PET-OMat-S (machine-learned potential) predicts that trigonal lanthanum vanadium nitride LaVN₂ [P3₁21, no. 152] has a shear modulus (VRH average) of 56.19 GPa, an E_Hill of 147.0 GPa, an elastic constant C11 of 189.9 GPa, an elastic constant C12 of 82.55 GPa, an elastic constant C13 of 93.05 GPa and an elastic constant C33 of 241.0 GPa.
DFT-r2SCAN predicts that a neutral Si vacancy (V_Si) (site 8 of 9) in monoclinic GeSi₉Sn₄ [Cm, no. 8] (cell size N_atoms = 42) (remark: doubtful: a label or description may not fit the structure that was computed) has an average outward displacement of the defect's nearest neighbors of -0.583 angstrom and a maximum host-atom displacement of 2.136 angstrom.